First-principles data

According to r²SCAN+DMFT on the frontier bands at 600 K, SmVO3 [#62] (remark: 4f moments left out) has an instantaneous local magnetic moment along one axis from DMFT on the frontier bands of 1.99 μ_B. At the r²SCAN+DMFT on the frontier bands at 600 K level, ZnMo2O4 [#227] shows an instantaneous local magnetic moment along one axis from DMFT on the frontier bands of 2.9 μ_B. At the r²SCAN+DMFT on the frontier bands at 600 K with U = 2.7 eV level, pyrochlore Lu2V2O7 [#227] (u: 2.7, bands: r2scan, kelvin: 600) shows an instantaneous local magnetic moment along one axis from DMFT on the frontier bands of 1 μ_B. According to r²SCAN+DMFT on the frontier bands at 600 K, V2SiO5 [Fddd] has an instantaneous local magnetic moment along one axis from DMFT on the frontier bands of 1.98 μ_B.